First-principles data

According to DFT-r2SCAN, monoclinic PtNi$_{3}$Si$_{4}$ (No. 11) has a cell parameter a of 5.240 angstrom, a b of 3.401 angstrom, a c-axis lattice parameter of 11.42 angstrom, a density of 7.891 g/cm^3, an average nearest-neighbour interatomic distance of 2.300 angstrom and a lattice parameter β (conventional cell) of 90.23 degrees.

At the r²SCAN+SOC level, Hf$_{Y}$ in trigonal Mg$_{3}$Y$_{3}$Rh$_{2}$Zn (No. 157) (1 in 9) (remark: doubtful: it includes the strain energy of another functional's geometry) shows a substitution energy E$_{sub}$ of 0.61 eV.